First-principles data

- clean (111) surface of platinum, surface Pt atom (bonded to 9 Pt, and to Ti of the adsorbate; level with the adsorbate-free surface's top heavy atom; one of 2 alike) beside the adsorbed product of the step TiCl3* → TiCl2* + Cl* (earlier: TiCl4 dissociates at its bond to Cl), coverage 0.94 per nm²: r2SCAN+rVV10 (remark: the program warned about the relaxation's electronic state; the product may have lower forms) shortest bond length Pt-Pt 2.74 Å, longest bond length Pt-Pt 2.85 Å, bond length Pt-Ti (to the adsorbate) 3.08 Å